First-principles data

Compound	Space group	Case	Theory	Remark	Electron work function [eV]	observed
Al(111) with 25% of its top-layer atoms replaced by Au	-	-	DFT (PBEsol)	the added element's arrangement is assumed	4.1	-
cubic Co	Fm-3m, cubic	(331) surface plane, unreconstructed, vicinal to (111)	DFT (PBEsol)	not checked against measurements	4.6	Co (fcc, Fm-3m): work function = 5 eV